Al$_2$BaB$_2$O$_7$ in R32 | PBEsol (remark: doubtful: it includes the strain energy of another functional's geometry) | energy of formation: -2.87 eV per atom
InGaSe2 in R3m | PET-MAD-S 1.6+D3(BJ) (machine-learned potential) | energy of formation: -0.65 eV per atom
Mo$_2$Ta$_3$C$_5$ in Immm | revPBE | energy of formation: -0.36 eV per atom
Y2Lu2SO5 in C2 | PBE | energy of formation: -3.20 eV per atom
ordered AlSb$_{0.25}$As$_{0.75}$ in P$\bar{4}$3m | PET-MAD-S 1.6 (machine-learned potential) | energy of formation: -0.49 eV per atom
HgK$_4$P$_2$ in R$\bar{3}$m | PBEsol | energy of formation: -0.37 eV per atom
ordered InP$_{0.6}$As$_{0.4}$ in Cm | PBE+D3(BJ) | energy of formation: -0.19 eV per atom
copper hydride in P6$_3$mc | PBE+D3 (remark: doubtful: it includes the strain energy of another functional's geometry) | energy of formation: 0.11 eV per atom [experiment: formation enthalpy = 5.1 kcal/mol (298 K)]
ordered Cd$_{0.5}$Hg$_{0.5}$S in P3m1 | vdW-DF-cx (remark: doubtful: it includes the strain energy of another functional's geometry) | energy of formation: -0.41 eV per atom
Ge$_2$MoCrTe$_6$ in R3, freestanding sheet, 1 ML | PBE+D3(BJ) | energy of formation: 0.04 eV per atom
TiVO4 in Pmc21 | LAK (remark: doubtful: it includes the strain energy of another functional's geometry) | energy of formation: -2.98 eV per atom
tetragonal stannous fluoride | rSCAN (remark: doubtful: it includes the strain energy of another functional's geometry) | energy of formation: -2.42 eV per atom [experiment: SnF2 (monoclinic, C2/c): formation enthalpy = -649 kJ/mol, or -2.24 eV/atom]
violarite (FeNi2S4) in Fd-3m | AM05 (remark: doubtful: it includes the strain energy of another functional's geometry) | energy of formation: -0.40 eV per atom
YSc2AlN4 in Cm | revPBE (remark: doubtful: it includes the strain energy of another functional's geometry) | energy of formation: -1.61 eV per atom
Al$_2$Hg$_3$CdPd$_2$ in Pm | r2SCAN (remark: doubtful: it includes the strain energy of another functional's geometry) | energy of formation: -0.20 eV per atom
InSbSeTe$_2$ in R3m, freestanding sheet, 1 ML | r2SCAN+D3(BJ) (remark: doubtful: it includes the strain energy of another functional's geometry) | energy of formation: -0.22 eV per atom